DFT results

## N transport along the Σ11 (113)/[1-10] symmetric tilt grain boundary in face-centred cubic Ag
DFT-r2SCAN results
remark: this method missed its lab check
energy of the substitutional N above the most stable state of N there: 0.68 eV
energy of the interstitial N above the most stable state of N there: 0.00 eV

## ferroelectric orthorhombic hafnium(IV) oxide, Hf-site Ti adjacent to O-site C, charge -1, spin 1/2, on the O site with 3 Hf at a mean 2.10 Å, about C1 symmetry, nucleus: C with 1 Ti at 1.89 Å and 2 Hf at 2.24 to 2.25 Å, part of the defect and with the most spin
r²SCAN on HSE06 geometries results
remark: this charge is never the stable one; the electron may be partly the host's own
net spin on the atom (in its Voronoi cell): 0.668 electrons

## zirconium(IV) silicate (ZrSiO4) (I4_1/amd, #141), Si-site P, charge -2, spin 1/2, about C1 symmetry, nucleus: O with 1 Si at 1.67 Å and 2 Zr at 2.12 to 2.14 Å, 2.72 Å from the atom with the most spin
PBEsol on HSE06 geometries results
remark: this charge is never the stable one
isotropic ¹⁷O hyperfine coupling a: -15.1 MHz
axial ¹⁷O hyperfine coupling b (A∥ = a + 2b): -1.53 MHz
quadrupole coupling eQVzz/h of ¹⁷O: -2.16 MHz
net spin on the atom (in its Voronoi cell): 0.012 electrons

## monoclinic zirconium(IV) oxide (P2_1/c, #14), O self-interstitial adjacent to O-site Cl, charge -2, spin 1/2, on the O site with 3 Zr at a mean 2.09 Å, about C1 symmetry, nucleus: Zr with 6 O at 2.11 to 2.28 Å and 1 Cl at 2.48 Å, with the most spin
r²SCAN on HSE06 geometries results
remark: hardly checked against measurements for such a metal; the orbital term is left out, and may be large; the isotropic part lacks core polarization; in a test radical the isotropic part was over 25% off the all-electron value
axial ⁹¹Zr hyperfine coupling b (A∥ = a + 2b): 8.87 MHz

## a-InGaZnO4 (cooling rate 270 K/ps), O atom (neighbours In at 2.03 Å (which has 5 O), In at 2.04 Å (5 O), In at 2.36 Å (6 O); 3.99 Å from the defect) at an O vacancy (charge 0; the missing O was bonded to 1 In, 1 Ga and 2 Zn; nearest metals In at 1.6 Å, Zn at 1.8 Å, Ga at 2.3 Å, Zn at 2.8 Å and Ga at 3.4 Å), 1 eV line broadening, absolute energy scale set by the measured peak of ZnO
r²SCAN with a full core hole results
remark: not checked against measurements; a learned potential made the glass
peak cross-section of the O K-edge absorption (1st of 3 peaks): 0.92 Mb
peak cross-section of the O K-edge absorption (2nd of 3 peaks): 0.88 Mb
peak cross-section of the O K-edge absorption (3rd of 3 peaks): 0.49 Mb

## H-passivated Si(100)-(2×1), each dimer atom bonded to one H, reaction Si-H* + Co(iPr-amd)2 → Si-Co(iPr-amd)* + HiPr-amd (ligand exchange on a hydrogen-ended surface; iPr-amd = N,N'-diisopropylacetamidinato), 1.18 nm² simulation cell
RPBE//r²SCAN+rVV10 results
remark: not checked against measurements; a structure isn't fully relaxed; crowded by its periodic images
transition-state energy (relative to the separated reactants): 2.86 eV

## α-cristobalite SiO2(101) with 4.9 single silanols per nm², band of the O-H stretch of OH bonded to Si (one mode per cell) at the reacting site before the step In-O-H* + HfCl4 → In-O-HfCl3* + HCl (earlier: InMe3 binds at O-H and loses Me as CH4, then H2O replaces the grafted group's Me with OH, releasing CH4 (twice)), 1.6 nm² cell
rev-vdW-DF2 results
mean length of the stretching bonds: 0.973 Å

## Si-H cleavage reaction between the F⁻ anion and silicon in aqueous media (cluster model: Si(SiH3)3-H), 1 M etchant, 6 more waters treated explicitly, associative channel
ωB97M-V/SMD//B3LYP-D4 results
remark: this method missed its lab check
Gibbs energy barrier at 25 °C (largest rise from the reactants or any minimum reached first): 117.4 kJ/mol
log10 of the Eyring rate per bond in s⁻¹ (25 °C, 1 mol/L of etchant): -7.8
log10 of the second-order Eyring rate constant per bond in L mol⁻¹ s⁻¹ (25 °C, dilute limit): -7.8

## 4H-SiC (P63mc), Be on Si's site next to Ti on Si's site, on the hexagonal site of Si and the quasi-cubic site of Si, net spin 1 μB at charge -1 and 0 μB at charge -2
HISS + one-dimensional multiphonon theory with HSE06 coupling results
remark: the carrier changes its orbital on the way; from an extrapolated curve; other routes probably dominate; near or past the s-wave limit, so it only shows fast capture; such values missed their lab check badly, and real capture can be far faster
direct multiphonon capture cross-section at 300 K (hole capture at charge -2): 7.4e-14 cm²

## pristine Co(0001), ordered monolayer of the thiol C12H26S (R-SH → RS* + ½ H2, R = dodecyl), 5.44 molecules/nm², 2 per cell
optB88-vdW on rev-vdW-DF2 geometries results
remark: not checked against measurements; uncertain by about 0.2 μB
change in the ferromagnetic slab's spin moment on coating: -0.4 μB per molecule

## bare Ru(0001), band of the umbrella of CH3 bonded to N (one mode per cell) at the reacting site after the step NMe2* → MeN=CH2* + H* (earlier: NMe2 is adsorbed alone), 1.0 nm² cell
DFT-PBEsol results
remark: such values missed their lab check in r2SCAN+rVV10; the product may have lower forms
harmonic wavenumber: 1353 cm-1

## In_i in amorphous Al2O3, +2 charge state, Fermi level at the middle of the gap, averaged over supercells using the most stable site in each
DFT-r2SCAN results
remark: not checked against measurements; a learned potential made the glass
solution energy (against a free In atom): -0.12 eV

## bare RuO2(110), ordered monolayer of the amine C8H19N (R-NH2 → RNH2*, R = octyl), 5.1 molecules per nm², 2 per cell
r²SCAN+rVV10 on rev-vdW-DF2 geometries results
remark: this kind of calculation missed its lab check; r2SCAN+rVV10's magnetism here may be an artefact; such changes were mostly too negative; without spin, though the layer may be magnetic
change in work function on coating: -2.76 eV

## Mg substituting for Ni at the (011) twin boundary in MnP-type NiSi, substituting on the most compressed Ni site, one solute atom per 0.66 nm²
DFT-r2SCAN results
remark: not checked against measurements
segregation energy from a substitutional site in bulk NiSi (negative if bound): 0.24 eV

## GaN(0001) with NH2 on three of every four top Ga atoms and NH3 on the fourth, with adsorbed NO, undissociated, 0.95 molecules/nm²
r²SCAN+rVV10 results
remark: the slab has an unscreened polarization field
shortest hydrogen bond (N-H···N, from the surface's H to the acceptor): 2.36 Å
largest change in N-O bond length on adsorption: 0.009 Å

## SiH3SiH2SiH2(ads) → SiH3SiH2(ads) + SiH2(ads) on Mo/Si-terminated t-MoSi2(110)
RPBE//rev-vdW-DF2 results
remark: not checked against measurements; a bond is so stretched that an adsorbate may be little more than its pieces; an adsorbate has partly split
reaction energy (each species adsorbed separately): -0.16 eV

## pristine Mo(110), ordered monolayer of the carboxylic acid C11H5F17O2 (R-COOH → RCOO* + ½ H2, R = 1H,1H,2H,2H-perfluorodecyl), 3.58 molecules/nm², 1 per cell
rev-vdW-DF2 results
remark: this kind of calculation missed its lab check; such changes were mostly too negative; a carboxylate has bent over, and binds through its carbon too
change in work function on coating: 0.82 eV

## IrO2 (P42/mnm), Mn on O's site
DFT-r2SCAN results
Bader charge of Mn: 1.23 e
magnetic moment of Mn: 3.54 μB
relaxation volume: 7.9 Å³
shortest Mn-O distance: 1.98 Å
shortest Mn-Ir distance: 2.33 Å

## Si3H8* → SiH3SiH2* + SiH3* on C54-TiSi2(111) (Si-terminated) with 3.7 N(CH3)2/nm² preadsorbed, periodic surface cell of 1.36 square nanometres
harmonic transition-state theory on RPBE//rev-vdW-DF2 results
remark: an adsorbed state may be short-lived; it may split as it lands; the layer rearranges into a higher form than its reference, and a lower one may exist; a lower path, on which other bonds change too, may exist; the reactant is unbound in this method, so this means little
log10 of the forward rate constant in s⁻¹ (200 °C): -13.9
log10 of the forward rate constant in s⁻¹ (300 °C): -9.8
log10 of the forward rate constant in s⁻¹ (400 °C): -6.9

## Si dangling bond (backed by three O) with B in place of the Si near the interface of SiO2 on Si0.75Ge0.25(001) strained to Si, at a depth of 3.6 Å in amorphous SiO2 from interface 2
DFT-HSE06 results
remark: one site in one model
net spin moment (charge state 0): 0.00 μB
length of the B atom's shortest bond, to O (charge state 0): 1.366 Å
intrinsic atomic orbital (IAO) charge of the B atom (charge state 0): 0.74 e

## gold dialuminide (AuAl2) (Fm-3m, #225), freestanding 0.35-nm-thick (111)-oriented thin film, 3 atomic planes, both surfaces ending in Al 0.87 Å above the adjacent Au plane as cut
DFT-r2SCAN results
density of states at the Fermi level: 0.383 states/(eV atom)

## ditantalum silicide (Ta2Si) (I4/mcm, #140), freestanding [100]-oriented nanowire, 0.83 nm in diameter,, 21-atom Ta14Si7 repeat unit
DFT-r2SCAN results
remark: magnetic here, unlike the bulk, perhaps spuriously
mean change in bond length on relaxing from the ideal cut: -1.7 %
largest distance between nuclei across the wire: 7.5 Å

## amorphous multicomponent oxide with In, Ga and Zn cations in a mole ratio of 1:4:1, O atom (bonded to 4 Ga; 3.48 Å from the defect) at interstitial H (charge +1; as a hydroxyl; nearest metals Ga at 2.5 Å, Ga at 2.5 Å, Ga at 2.8 Å, Ga at 2.8 Å and In at 3.0 Å)
HSE06 on r²SCAN geometries results
remark: such values missed their lab check; a learned potential made the glass; the sign means little, as η is near 1
quadrupole coupling C_Q of ¹⁷O: -3.38 MHz

## bare, unpassivated (100) TiN, C atom (in C2H6Al; bonded to 3 H and Al; one of 2 alike) of the adsorbed product of the step AlMe3 → AlMe2* + Me*, θ = 0.86 nm⁻²
r²SCAN ΔSCF on r²SCAN+rVV10 geometries results
remark: not checked against measurements; the program warned about the relaxation's electronic state; the product may have lower forms
core-level C 1s binding-energy shift (relative to C bonded to 3 H and Al in gaseous AlMe3, after adding the adsorbate-free surface's work function): -2.51 eV
initial-state part of the C 1s shift (relative to C bonded to 3 H and Al in gaseous AlMe3, after adding the adsorbate-free surface's work function): -0.15 eV
final-state (screening) part of the C 1s shift (relative to C bonded to 3 H and Al in gaseous AlMe3, after adding the adsorbate-free surface's work function): -2.36 eV